single Ru adatom on Mg-substituted Cu(100) (Mg in 1/4 of the top layer) by r2SCAN+rVV10 (remark: this method missed its lab check on metal adatoms; the added element's arrangement is assumed; one such structure, met by chance) → adsorption energy referenced to the free atom, for the incorporated or reconstructed state -4.862 eV
single Ru adatom on Bi-substituted Mo(110) (Bi in 1/4 of the top layer) by r2SCAN+rVV10 (remark: this method missed its lab check on metal adatoms; the added element's arrangement is assumed; one such structure, met by chance) → adsorption energy referenced to the free atom, for the incorporated or reconstructed state -7.094 eV
a single Ru adatom on bare InP(110) by r2SCAN+rVV10 (remark: this method missed its lab check on metal adatoms; one such structure, met by chance) → adsorption energy referenced to the free atom, for the incorporated or reconstructed state -4.219 eV
isolated Mo(ads) at step B (triangular microfacet) of Pt(111) by GGA-PBEsol (remark: the same calculation in r2SCAN+rVV10 missed its lab check on metal adatoms; one such structure, met by chance) → adsorption energy referenced to the free atom, for the incorporated or reconstructed state -7.221 eV
isolated Mo adatom on a pseudomorphic Co monolayer on Rh(111) by GGA-PBEsol (remark: the same calculation in r2SCAN+rVV10 missed its lab check on metal adatoms; the added element's arrangement is assumed; one such structure, met by chance) → adsorption energy referenced to the free atom, for the incorporated or reconstructed state -6.542 eV
Mo monomer on Pd(100) by GGA-PBEsol (remark: the same calculation in r2SCAN+rVV10 missed its lab check on metal adatoms; functionals disagree on its spin; one such structure, met by chance) → adsorption energy referenced to the free atom, for the incorporated or reconstructed state -7.197 eV
single Cu adatom on Bi-substituted W(110) (Bi in 1/4 of the top layer) by r2SCAN+rVV10 (remark: this method missed its lab check on metal adatoms; the added element's arrangement is assumed; one such structure, met by chance) → adsorption energy referenced to the free atom, for the incorporated or reconstructed state -4.726 eV
lone iridium adatom at an A step on Ir(111) whose edge has germanium in every second site by r2SCAN+rVV10 (remark: this method missed its lab check on metal adatoms; the added element's arrangement is assumed; one such structure, met by chance) → adsorption energy referenced to the free atom, for the incorporated or reconstructed state -8.204 eV